amorphous InGaZnO4 (cooled at 270 K/ps), Zn atom (bonded to 3 O; 2.93 Å from the defect) at an O vacancy holding two H (charge +2; as one H on metal and a hydroxyl; the missing O was bonded to 2 In and 1 Ga; nearest metals Ga at 1.8 Å, In at 2.4 Å, Zn at 2.9 Å, In at 3.0 Å and In at 3.7 Å) by LAK on r2SCAN geometries (remark: such values missed their lab check; a learned potential made the glass) -> ⁶⁷Zn quadrupole coupling C_Q (eQV_zz/h) 52.8 MHz
non-crystalline In-Zn oxide of metal composition In:Zn = 1:3, Zn atom (bonded to 5 O; 3.64 Å from the defect) at an O vacancy holding one H (charge +1; as H on metal; the missing O was bonded to 1 In and 3 Zn; nearest metals Zn at 1.9 Å, Zn at 2.0 Å, In at 2.3 Å, Zn at 2.4 Å and Zn at 3.1 Å) by LAK on r2SCAN geometries (remark: such values missed their lab check; a learned potential made the glass) -> ⁶⁷Zn quadrupole coupling C_Q (eQV_zz/h) 17.7 MHz